* AgPbIrH6 (P3m1): RPA@r2SCAN formation energy per atom 0.16 eV per atom
* Zr6PtIn (Pm-3): r2SCAN+SOC formation energy per atom -0.45 eV per atom
* hexagonal cesium niobium sulfide CsNbS2 (P-6m2, hexagonal): PBEsol formation energy per atom -1.21 eV per atom
* tetragonal HgBaAsH (P4/nmm, tetragonal): LDA formation energy per atom -0.72 eV per atom
* tetragonal cesium barium antimonide CsBaSb (P4/nmm, tetragonal): PET-OMat-S+D3(BJ) (machine-learned potential) formation energy per atom -0.74 eV per atom
* trigonal Al4In2P3As3 (P3m1, trigonal): PET-OMAD-S (machine-learned potential) formation energy per atom -0.37 eV per atom
* monoclinic magnesium mercury zinc sulfide Mg2Hg2ZnS5 (Cm, monoclinic): HSE06 formation energy per atom -0.91 eV per atom
* orthorhombic intermetallic SrMgGaAl2 (Imm2, orthorhombic): r2SCAN formation energy per atom -0.34 eV per atom